DFT results

Q: What does r2SCAN+rVV10 give for K2OsBr6 (space group I4/mmm)?
A: The AFM–PM transition temperature TN is 108 K, the magnetic transition temperature (MFA) is 141 K, the Weiss constant θ is -141 K, the width of the magnon spectrum is 36 meV, the maximum spin-wave velocity is 27 km/s and the lowest magnon velocity is 21 km/s.